Simulation summary

Substitutional chlorine on the nitrogen site in AlN (charge -1, spin 1/2, about Cs symmetry, nucleus: Cl with 4 Al at 2.10 to 2.36 Å, part of the defect, 2.31 Å from the atom with the most spin) was studied in HSE06 (remark: the sign means little, as η is near 1), where its ³⁵Cl NQCC equals -2.05 MHz and its EFG asymmetry parameter η equals 0.99.
The etch step (*O)3Si(CH3) + HF(g) + H2O(g) → (*O)2SiF(CH3) + *OH + H2O(g) (HF breaking the Si-O back bond, with H2O as the proton's relay) on a-SiO2 surface at a coverage of 4.1 Si-CH3 nm⁻² (Si site, reactant r(Si-O) = 1.61, 1.64, 1.66 Å and r(Si-C) = 1.84 Å, rupture of the 1.66 Å bond, A_cell = 1.45 nm²) was studied in RPBE//r2SCAN+rVV10 (remark: not checked against measurements; a better way to the gas may need less; may include the release of crowding strain; one patch of a glass that a learned potential made; one site of one small amorphous model), where its E_des of the gaseous product equals 0.25 eV.
Substitutional palladium on the silicon site in zincblende SiGe (ordered-alloy cell, N↑ − N↓ equivalent to 1 μB with defect charge +1 and 0 μB with defect charge 0) was studied in HISS (remark: the same atoms are lower as another defect; the spin is unsure; this method missed its lab check), where its charge-state transition level (1+/0) referenced to the VBM equals 0.35 eV and its charge-state transition level (1+/0) under the CBM equals 1.00 eV.
Within transition-state theory on RPBE//r2SCAN+rVV10, the reaction SiCl2(g) + Cl* → SiCl3* (insertion in a surface bond) at a surface Ge atom on Ge(110) surface covered with adsorbed chlorine (1.36 nm² simulation cell) (remark: not checked against measurements; includes the strain of a crowded layer) is found to have a log10 of the reaction rate per free site in s⁻¹ from the gas at 1 Torr and 300 °C of -8.5, a log10 of the reaction rate per free site in s⁻¹ from the gas at 1 Torr and 400 °C of -7.1 and a log10 of the reaction rate per free site in s⁻¹ from the gas at 1 Torr and 500 °C of -5.9.
Within RPBE, one adsorbed Ta atom on an Ti(0001) substrate (remark: the same calculation in r2SCAN+rVV10 missed its lab check on barriers) is found to have an E_a for hopping along the fast-diffusion direction of 0.052 eV.
The etch reaction 1/2 Al2O3(s) + 3 Hhfac(g) → Al(hfac)3(g) + 1.5 H2O(g) of Al2O3 (bulk) (space group R-3c) was studied in ωB97M-V//r2SCAN+rVV10 (remark: only r2SCAN+rVV10 has a lab check's verdict), where its energy change of the overall reaction per etched atom equals -0.62 eV.
Within PBEsol + Boltzmann transport, Al-terminated θ-CuAl2(100) under a thin melt-quenched TiN layer (layer of 43 atoms per nm², mean of 2 samples, cut with its top layer 1.09 Å above the next (Al) layer, 115 Å² surface cell) (remark: the same calculation in r2SCAN missed its lab check on pure metals; a learned potential made the layer; the bare face reconstructs in this cell; so thin a layer can crystallize, which makes the result depend on the cell) is found to have a fraction of drift momentum lost in surface scattering, 1 - p (0 if specular) of 0.863, a resistivity size-effect coefficient per surface, Δρ × t, thick-film limit, average over current directions of 12.21 μΩ cm nm, a dρ/d(1/t) per surface in the thick-film limit, J ∥ [001] of 10.62 μΩ cm nm and a dρ/d(1/t) per surface in the thick-film limit, J ∥ [010] of 13.79 μΩ cm nm.
The reaction O-[C4H12NSi]* + MoCl5 → O-MoCl4* + [C4H12NSi]Cl at a full inhibitor layer of bis(dimethylamino)dimethylsilane (bound by SiMe2(NMe2)2 + H* → SiC4H12N* + C2H7N; 1.9 per nm²) on disordered RuO2 layer on Ru(0001), with 3.8 OH per nm² (a model of ruthenium's native oxide) (1.57 nm² cell, gas at 10 Pa) was studied in transition-state theory on optB88-vdW//r2SCAN+rVV10 (remark: not checked against measurements; a structure isn't fully relaxed; an upper limit; from a constrained structure, not a true saddle; its electronic state is in doubt; one patch of a glass that a learned potential made; the adsorbed precursor is ionized, so this holds only at about one per cell; the final products' energy is unknown; the true top may be higher; with estimated vibrations), where its log10(net TOF / s⁻¹) at 250 °C, without competing reactions equals -18.6, its log10(net TOF / s⁻¹) at 400 °C, without competing reactions equals -14.9 and its log10(net TOF / s⁻¹) at 550 °C, without competing reactions equals -12.5.
Within HSE06 ΔSCF on r2SCAN geometries, an O atom (neighbours Zn at 1.97 Å (which has 4 O), In at 2.16 Å (7 O), In at 2.18 Å (5 O), In at 2.21 Å (5 O); 2.51 Å from the defect) at interstitial H (charge -1; as H on metal; nearest metals In at 1.9 Å, In at 1.9 Å, In at 3.0 Å, In at 3.1 Å and In at 3.4 Å) in amorphous In-Zn-O with In:Zn = 2:1 (remark: not checked against measurements; a learned potential made the glass; the structure isn't a minimum in HSE06; usually not the lowest form at this charge; without the cell's charged background, about 0.2 eV higher per unit of positive charge) is found to have a ΔBE(O 1s) relative to the O mean in the defect-free film of -0.61 eV.
Within LAK on r2SCAN geometries, a Zn atom (bonded to 4 O at 1.92 to 2.10 Å) in a-InGaZnO (In:Ga:Zn = 1:1:2) (sample 5, generated by quenching, no defect introduced) (remark: such values missed their lab check; a learned potential made the glass) is found to have an electric quadrupole interaction constant C_Q(⁶⁷Zn) of 24.2 MHz.
gaseous OsO2Cl2⁻ (doublet, anion of: dichlorodioxoosmium) was studied in ωB97X-D3(BJ), where its r(Os-O) (center to ligand) equals 1.723 Å, its r(Os-Cl) (center to ligand) equals 2.305 Å, its bond angle ∠(Cl–Os–Cl) equals 87 deg, its angle Cl-Os-O equals 113 deg and its bond angle ∠(O–Os–O) equals 115 deg.
Within HSE06, substitutional antimony on the gallium site in GaAs (net charge: +1, unpaired electrons: 1) (remark: from a small supercell, whose images affect the defect strongly) is found to have a shortest Sb–As interatomic distance of 2.66 Å, a bond-stretching force constant k between Sb and its nearest As neighbor of 6.2 eV/Å², a Sb–As distance (2nd to 4th nearest As atoms) of 2.66 Å and a bond-stretching force constant between antimony and each of its 2nd to 4th closest arsenic atoms of 5.2 eV/Å².
the reaction AlCpCl* → Al(Cp)* + Cl* on Al/Sc-terminated Al3Sc(111) was studied in optB88-vdW//rev-vdW-DF2 (remark: this method puts whole depositions too far uphill), where its reaction energy at infinite separation of the adsorbed species equals -0.01 eV.
A top Hf atom (originally bonded to 4 O and 3 Cl) carrying 1 PEt3 on chlorinated monoclinic HfO2(-111), with 9.2 Cl per nm² (1.31 nm² cell) was studied in r2SCAN+rVV10 (remark: a state may be metastable; includes the strain of a crowded layer), where its atomic charge of Hf from Bader analysis equals 2.44 e, its Σq_Bader over the ligands equals 0.22 e, its Hf atom outward displacement equals 2.81 Å, its d_min(Hf–surface) equals 2.07 Å and its number of surface bonds retained by the Hf atom equals 3.
Pt(MeCp)Me3 adsorbed on bare anatase TiO2(101) (coverage 0.86 × 10¹⁴ cm⁻², molecular state) was studied in RPBE-D3//r2SCAN+rVV10 (remark: not checked against measurements), where its ΔE_ads (negative means binding) equals -0.93 eV.
Within rev-vdW-DF2, B2* on Al-terminated θ-CuAl2(001) is found to have a minimum adsorbate–surface B–Al distance of 2.11 Å and a B-B bond length of the adsorbed species of 1.54 Å.